Computed values

[ωB97M-V/SMD//B3LYP-D4 with no outer waters] [Ga(C4H2O4)(H2O)4]⁺(aq), octahedral, singlet, ligand bound by 2 carboxyl O; ligand, in any protonation state: maleate: Ga-O(carboxyl) bond order (Wiberg) = 0.50, smallest WBI between Ga and a coordinated water molecule = 0.36, highest Wiberg bond index (WBI) between Ga and a coordinated water molecule = 0.37
[ωB97M-V/SMD//B3LYP-D4 with no outer waters] [Ga(C2H3O2)2(H2O)4]⁺(aq), octahedral, singlet, ligand bound by 2 carboxyl O; ligand, in any protonation state: acetate: Ga-O(carboxyl) bond order (Wiberg) = 0.48, smallest WBI between Ga and a coordinated water molecule = 0.36, highest Wiberg bond index (WBI) between Ga and a coordinated water molecule = 0.39